Computed values

The band of the antisymmetric Mo-Cl stretch of Cl bonded to Mo (one mode per cell) at the reacting site after the step O-H* + MoCl5 → O-MoCl4* + HCl on α-cristobalite SiO2(101) with 4.9 single silanols per nm² (1.6 nm² cell) was studied in GGA-PBEsol (remark: not checked against measurements; the product may have lower forms; less sure, as it couples to atoms that were held), where its IR intensity per cell from the dynamic dipole normal to the surface equals 0.1 km/mol.